Computed values

ErCu₂In in Fm3̄m, (110) slab, film 6.9 angstroms in thickness; DFT (PBEsol); work function 3.51 eV
SrAg2SnS4 in I222; AM05; volume 23.8 Å³ per atom
Hf6PtSn in Pm-3; HSE06 hybrid DFT; density of states within about 0.4 eV of the Fermi level 0.640 states/eV per atom
scandium(III) sulfide, freestanding sheet; HSEsol; electron affinity 4.83 eV
Ta₄AlGe in I422, (100) slab, film 12.5 angstroms in thickness; r2SCAN meta-GGA; work function 3.78 eV
Sc₃InO₂ in Pmmn, Cd dopant on an In site, site fraction 1/4; HSE06 hybrid DFT; density of states within about 0.4 eV of the Fermi level 0.209 states/eV per atom
MnFe₂Co in Pmm2, (110) slab, film 10.2 angstroms in thickness; DFT (PBEsol); work function 4.28 eV
ordered NbSe₁.₅Te₀.₅ in P6̄m2; rVV10; density of states within about 0.4 eV of the Fermi level 0.825 states/eV per atom
SrTe₂ in I4/mcm, neutral Te monovacancy, 48-atom simulation cell, Te-rich chemical potentials; HSE06 hybrid DFT (remark: doubtful: it includes the strain energy of another functional's geometry); defect formation energy 1.05 eV
CaMgY₂Au₄ in R3̄m, Zr dopant on a Ca site, site fraction 1/4; PET-OMat-S (machine-learned potential); substitution energy 0.59 eV
ordered LaIn₀.₅Ga₀.₅ in P4/mmm; HSE06 hybrid DFT (remark: doubtful: it includes the strain energy of another functional's geometry); energy of formation -0.63 eV per atom
BiSb₂GaTe₆ in Cm, freestanding sheet, number of layers: 3; r2SCAN+D3(BJ)-ATM (remark: doubtful); electron affinity 4.41 eV